Formula & Symmetry & Functional & Result \\
\hline
CsMgPO₄·6H₂O & P6₃mc, hexagonal & r²SCAN+rVV10 & in-plane electron effective mass 0.49 m0; density of states effective mass for electrons 0.48 m0; effective DOS N_c (T = 300 K) 8.4e+18 cm^-3; energy separation to the next conduction band 0.94 eV; hole effective mass m_h* 9.5 m0; hole density-of-states effective mass 16 m0 \\
PaSr₂S₄ & Pbam, orthorhombic & r²SCAN+rVV10 & volume per atom 26.9 Å^3/atom \\
Ir₂Mg₂B & Immm, orthorhombic & r2SCAN & elastic constant C11 286 GPa; elastic constant C12 108 GPa; elastic constant C13 65.8 GPa; elastic constant C22 332 GPa; elastic constant C23 89.4 GPa; elastic constant C33 223 GPa \\
InAsO₄ & I4₁/a, tetragonal & r2SCAN & calculated energy band gap 2.28 eV \\
BaZnCo2F8 & P-1 & r²SCAN+U & nearest-neighbour bond length d(Co–F) 1.94 angstrom; nearest-neighbour bond length d(Zn–F) 2.00 angstrom; nearest-neighbour bond length d(Ba–F) 2.57 angstrom \\
NiCoSc₂ & Amm2, orthorhombic & r2SCAN & avg. Bader vol. (Sc) 11.7 Å^3; avg. Bader vol. (Co) 21.7 Å^3; avg. Bader vol. (Ni) 21.1 Å^3 \\
Al₄RhLa & Pmma, orthorhombic & r2SCAN & occupation n_3p per Al atom 2.0; DOS-weighted average of E − E_F over occupied Al 3p states -3.62 eV \\
C₁₀H₁₄Cl₂CoN₂O₂ & P-1, triclinic & r²SCAN+rVV10 shifted to the HSE06 gap & energy at which direct absorption first reaches 1 per micrometre 5.43 eV; calculated energy difference ΔE (absorption onset minus band gap) 1.08 eV; energy at which direct absorption first reaches 10 per micrometre 5.51 eV; direct absorption coefficient at 589 nm 0.00 per μm; photovoltaic efficiency limit of a 0.5 μm film from direct optical transitions 0.0 % \\
UCaK₂Se₄ & P2/m, monoclinic & r²SCAN+rVV10 & magnetic moment per atom 0.25 μB per atom \\
Sr2CuAu4Si3 & P-4m2 & r2SCAN & absolute value of eQV_zz/h at the copper nucleus 18.5 MHz; highest nuclear quadrupole resonance frequency of copper 9.24 MHz \\
In₂Au₈Y & C2/m, monoclinic & r2SCAN & imaginary part of the interband dielectric function at 0.5 eV 100; imaginary part of the interband dielectric function at 0.75 eV 65; imaginary part of the interband dielectric function at 1 eV 45; imaginary part of the interband dielectric function at 1.25 eV 28; imaginary part of the interband dielectric function at 1.5 eV 21; imaginary part of the interband dielectric function at 2 eV 18 \\
FeH₃ & Pm-3m, cubic & r2SCAN & nearest-neighbour bond length d(Fe–H) 1.88 angstrom \\